DFT results

Compound  Symmetry  Case  Theory  Remark  Result
baddeleyite (ZrO$_2$)  -  Hf$_{i}$ migration, path: the lowest for long-range travel along one line, charge +2  DFT (r2SCAN)  not checked against measurements  migration energy barrier 2.45 eV
SiH$_2$I$_2$(ad) → SiH$_2$I(ad) + I(ad) on NiSi(111) (Ni/Si-terminated) with dmap precoverage 1.9 nm⁻²  -  1.54 nm² cell, dmap: 1-dimethylamino-2-propoxide  rev-vdW-DF2  this method missed its lab check on clean surfaces' barriers; the layer has a lower arrangement that the search missed  transition-state energy relative to the adsorbed reactant 0.20 eV; reverse E$_a$ relative to isolated adsorbed products 1.65 eV; E$_{TS}$ relative to the gas-phase reactant -0.67 eV
O$_3$(ads) → O$_2$(ads) + O(ads) on MeCp-covered Rh(211) (1.7 MeCp/nm²)  -  1.78 nm² cell  optB88-vdW//rev-vdW-DF2  the same calculation in rev-vdW-DF2 missed its lab check on clean surfaces' barriers; the layer has a lower arrangement that the search missed; no saddle was found on the path  maximum energy along the proposed reaction path, relative to the gas-phase reactant -3.36 eV
amorphous In-Zn mixed oxide with a molar In-to-Zn ratio of 1:3  -  Zn atom (bonded to 4 O; 3.31 Å from the defect) at an O vacancy holding one H (charge +1; as H on metal; the missing O was bonded to 1 In and 3 Zn; nearest metals Zn at 1.8 Å, Zn at 2.0 Å, In at 2.4 Å, Zn at 2.5 Å and Zn at 3.0 Å)  DFT (r2SCAN)  such values missed their lab check; a learned potential made the glass  C_Q (e²qQ/h) of ⁶⁷Zn 17.5 MHz; EFG asymmetry parameter η 0.40
an N vacancy near the interface of Si3N4 on Si(111)  -  1.2 Å into the amorphous Si3N4 from interface 1, at a site bonded to 3 Si  TASK  one site in one model; shallow levels aren't counted; the defect moves or rebonds away from this site  stable defect charge at E$_F$ − E$_V$ = 0, with E$_V$ that of Si 1 e; defect charge state with the Fermi level at the Si conduction band edge -1 e
the reactant complex of the gas-phase protolysis TiF4 + CH3C(O)OH → Ti(CH3C(O)O)F3 + HF  -  singlet  PBE0-D3(BJ)//ωB97X-D3(BJ)  not checked against measurements  ΔH(298 K) relative to separated reactants -65.8 kJ/mol
amorphous In-Zn mixed oxide with a molar In-to-Zn ratio of 2:1  -  In atom (with a share of the trapped electrons; neighbours O at 2.08, 2.22, 2.36 and 2.56 Å; nearest metal Zn at 3.11 Å; 2.16 Å from the defect) at interstitial H (charge -1; as a hydroxyl; nearest metals In at 2.2 Å, In at 2.5 Å, Zn at 2.5 Å, In at 2.9 Å and Zn at 3.2 Å)  HSE06 on r2SCAN geometries  such values missed their lab check, which had only other elements; a learned potential made the glass; it may ionize in a larger cell; metals trap two of the electrons, and in HSE06 such forms are almost never as stable as charge +1  ¹¹⁵In quadrupolar coupling constant C_Q -355 MHz; EFG asymmetry parameter η 0.41
amorphous indium gallium zinc oxide with an atomic ratio of In:Ga:Zn = 2:3:1  -  O atom (of a hydroxyl; neighbours In at 2.09 Å (which has 6 O), Ga at 2.15 Å (5 O), In at 2.29 Å (6 O); H at 0.978 Å; 0.98 Å from the defect) at interstitial H (charge +1; as a hydroxyl; nearest metals Ga at 2.5 Å, In at 2.6 Å, Ga at 2.7 Å, In at 2.9 Å and Ga at 2.9 Å)  r2SCAN ΔSCF  a learned potential made the glass; without the cell's charged background, about 0.2 eV higher per unit of positive charge  O 1s XPS binding energy shift vs. the mean over O atoms in the defect-free film 1.47 eV
A-La$_2$O$_3$  -  S$_{i}$ migration, path: the lowest for long-range travel within one plane, charge +2  hybrid DFT (HSE06)  a rival form or path lies close; not checked against measurements  lowest principal value of the elastic dipole difference, saddle point minus orientation-averaged ground state (positive = expansive) -7.7 eV; intermediate principal value of the saddle-point elastic dipole tensor relative to the orientation-averaged ground state (positive = expansive) 3.9 eV; largest principal value of the saddle-point elastic dipole tensor relative to the orientationally averaged ground-state dipole tensor (positive for lattice expansion) 21.6 eV
subsurface interstitial N under the Ru(10-11) surface  -  the most weakly bound atom of an adsorbed layer of 4.5 N atoms/nm² (3 per cell), with the others left on the surface, most stable site up to 2.15 Å deep  rev-vdW-DF2  -  max. host atom displacement (combined effect of all N in the cell) 0.88 Å; host-lattice strain energy per cell due to all N atoms 1.68 eV
wurtzite AlN  P63mc  Pt on Al's site, charge +1, 2 unpaired electrons, no free-carrier scattering, 1e20 defects/cm³, averaged over directions  r2SCAN + T-matrix and Boltzmann transport  this method missed its lab check on dopants that give free carriers; the defect's scattering is probably a little low; leaves out scattering by the defect's spin or reorientation  phonon thermal conductivity k$_{ph}$ at 300 K for a Casimir length of 20 nm 28.0 W/m·K; phonon thermal conductivity k$_{ph}$ at 300 K for a Casimir length of 100 nm 56.5 W/m·K; phonon thermal conductivity k$_{ph}$ at 300 K for a Casimir length of 1000 nm 82.5 W/m·K
HfZrO4  Pc  Sc on Hf's site next to Ti on Hf's site, polar orthorhombic phase, Hf and Zr in alternate (001) planes, charge 0, spin 1/2, about C1 symmetry, nucleus: Ti with 7 O at 1.86 to 2.34 Å, part of the defect, 2.16 Å from the atom with the most spin  DD-PBE0 on HSE06 geometries  not checked against measurements; a lower, rearranged state exists  e²qQ/h of ⁴⁷Ti 33.1 MHz
reaction 3 AlH3(N(CH3)3)(g) + IrF6(g) → Ir(s) + 3 AlHF2(g) + 3 N(CH3)3(g) + 3 H2(g)  -  -  rev-vdW-DF2  this method missed its lab check, putting depositions too far uphill  ΔE$_{rxn}$ (electronic) -12.55 eV; reaction Gibbs energy at 200 °C with all gaseous species at partial pressures of 1 bar -16.22 eV; reaction Gibbs energy at 300 °C with all gaseous species at partial pressures of 1 bar -16.93 eV; reaction Gibbs energy at 400 °C with all gaseous species at partial pressures of 1 bar -17.63 eV
O vacancy near the o-HfO$_2$(100)/a-Al$_2$O$_3$ interface  -  1.0 Å into the amorphous Al2O3 from interface 2, at a site bonded to 2 Al + 1 Hf  TASK  one site in one model; a lower structure may be missing; the same calculation in HSE06 missed its lab check  CTL (+2/+1) relative to the o-HfO$_2$ VBM 3.02 eV
monoclinic HfO2  P21/c  Si on Hf's site next to Si on Hf's site, net spin 0 μB at charge -2 and 1 μB at charge -3, in a metastable form at charge -2  DD-r2SCAN  a lower electronic state was found; one charge is never the lowest (negative U); the pair isn't bound at some charges; other motions may carry the capture; one vibration describes it poorly; the host also self-traps holes; from an extrapolated curve; such barriers missed their lab check, and real ones can be far lower  activation barrier for capture of a hole at charge -3, Marcus model 0.98 eV
a free-standing (010) film of 6 cation layers cut from polar orthorhombic (Pca21) HfO2  -  polar axis c, 2×1 cell, bare, doped with 2 La for Hf and 1 O vacancy per 53 Å² cell, dopants in the outermost cation layer at the face with the higher vacuum level before doping  r2SCAN+rVV10  not checked against measurements; includes a lasting rearrangement of the host  solution energy (hexagonal La$_2$O$_3$ consumed, monoclinic HfO$_2$ formed) -0.814 eV per La; ΔE$_{vac}$(doped) − ΔE$_{vac}$(undoped), both taken as the originally higher-E$_{vac}$ face minus the originally lower one -2.37 eV